We ran r²SCAN+rVV10 on a single adatom of Ag on a one-layer-thick WSe₂ sheet and found that its distance to the nearest Se atom (at the easiest hop's saddle) is 2.80 Å, its height above the clean surface's outermost atom (at the easiest hop's saddle) is 2.25 Å, its Bader charge (at the easiest hop's saddle) is 0.10 e and its magnitude of its Hirshfeld spin moment (at the easiest hop's saddle) is 0.60 μB.
When a single adatom of Cu on a one-layer-thick MoSe₂ sheet is calculated with r²SCAN+rVV10, the distance to the nearest Se atom (at its lowest site) is 2.33 Å, the height above the clean surface's outermost atom (at its lowest site) is 1.27 Å, the Bader charge (at its lowest site) is 0.30 e and the magnitude of its Hirshfeld spin moment (at its lowest site) is 0.29 μB.